At the r²SCAN + SOC level, C13H22O4 (P-1) shows a valence-band spin splitting of 0.00 meV, a linear spin-splitting coefficient for holes of 0.00 eV Å, a SOC-induced conduction-band spin splitting of 0.00 meV and a conduction-band spin-splitting coefficient α of 0.00 eV Å.
According to r2SCAN meta-GGA, monoclinic As$_{2}$AuSn (C2/m) has a formation enthalpy of -0.06 eV per atom.
According to r²SCAN+U, axinite (Al$_{2}$BCa$_{2}$FeHO$_{16}$Si$_{4}$) has a d$_{NN}$(H–O) of 0.97 Å, a d$_{NN}$(B–O) of 1.44 Å, a d$_{NN}$(Si–O) of 1.59 Å, a d$_{NN}$(Al–O) of 1.85 Å, a d$_{NN}$(Fe–O) of 2.00 Å and a d$_{NN}$(Ca–O) of 2.24 Å.
According to r2SCAN meta-GGA, orthorhombic AuGeSr (Pmmm) has an average volume per atom of 25.2 Å3/atom.
According to r²SCAN+rVV10, triclinic C$_{14}$H$_{28}$N$_{2}$O$_{12}$Zn (P-1) has an average N Bader charge of -1.34 e, an average H Bader charge of 0.40 e, an average Zn Bader charge of 1.39 e, an average C Bader charge of 0.40 e and an average O Bader charge of -1.28 e.
According to r2SCAN meta-GGA, monoclinic InPd$_{4}$ (C2/m) has a reflectance at a wavelength of 450 nm of 53 %, a reflectance at a wavelength of 550 nm of 60 %, a reflectance at a wavelength of 633 nm of 65 % and a reflectance at a wavelength of 650 nm of 65 %.
At the r2SCAN meta-GGA level, orthorhombic C$_{2}$V$_{3}$ (Cmcm) shows a K$_{0}$ of 288 GPa.
At the r2SCAN meta-GGA level, monoclinic Ca$_{2}$CuSi (P2$_{1}$/m) shows a normalized volume derivative of the magnetic moment, (V/M)(dM/dV) of 4.26 and a bulk modulus (K) of 40.8 GPa.
According to r2SCAN meta-GGA, CaNiIrSi2 (I-4m2) (remark: metallic, and in good metals electrons carry most of the heat) has a Pugh's ratio B/G of 1.73, a longitudinal wave velocity of 5.59 km/s, a speed of sound (transverse waves) of 3.19 km/s, an average sound velocity of 3.55 km/s, a Debye temp. of 420 K and a theoretical minimum κ$_{L}$ of 1.1 W m⁻¹ K⁻¹.
At the r2SCAN meta-GGA level, the Mössbauer signal from 119Sn nuclei in tetragonal BaGeRh$_{2}$Sn (I4mm) shows a Sn Mössbauer shift δ (w.r.t. CaSnO$_{3}$ or SnO$_{2}$) of 1.93 mm/s, a nuclear quadrupole splitting of Sn of -0.15 mm/s, a principal EFG component V$_{zz}$ at the Sn site of 1.81 ×10²¹ V/m² and a η$_{Q}$(Sn) of 0.00.
According to r2SCAN meta-GGA, tetragonal CuHf$_{6}$Pd (I4/mmm) has a 5d-projected local density of states at the Fermi level per eV per hafnium atom of 0.77, a 4d-projected local density of states at the Fermi level per eV per palladium atom of 0.21 and a 3d-projected local density of states at the Fermi level per eV per copper atom of 0.061.
According to r2SCAN meta-GGA, SrMgPd2Ga (I-4m2) has a perceptual lightness L* of 85, an a* (CIELAB colour) of 3, a b* of 14 and a metric chroma C*$_{ab}$ of 14.
At the r2SCAN meta-GGA level, orthorhombic C$_{2}$Fe$_{2}$Y (Fddd) shows a mean imaginary part of the interband dielectric function from 800 to 2500 nm of 25.
At the r2SCAN meta-GGA level, orthorhombic InMg (Pmma) shows a real part of the dielectric function at 633 nm of -22 and an ε″(633 nm) of 23.
At the r2SCAN meta-GGA level, Sc2CoNiGa4 (Amm2) shows a Ni quadrupolar coupling constant C$_{Q}$ (absolute value) of 9.35 MHz and a highest nuclear quadrupole resonance frequency of nickel of 4.81 MHz.
According to r²SCAN+rVV10, monoclinic CsMnS$_{4}$Sr (P2$_{1}$/m) has an E$_{hull}$ of 91 meV/atom, a cohesive energy E$_{c}$ of 3.98 eV per atom and a mass density of 3.50 g/cm³.